Simulation summary

1. B19 WIr in Pmma, #51, +1.5% biaxial strain in the (100) plane, other dimensions held: HSE06 lowest zone-center optical phonon frequency (negative if imaginary) 63.78 cm-1
2. Cd₂HfSnO₆ in R3, #146, +3% biaxial strain in the (0001) plane: HSE06 calculated bandgap energy 3.28 eV
3. KGaGeSe₂S₂ in C2, #5: GGA-PBEsol average electron effective mass 0.39 m_0
4. TiMo₂Sb in P4₂/mmc, #131: r2SCAN+D3(BJ) cell volume per atom 16.3 Å3/atom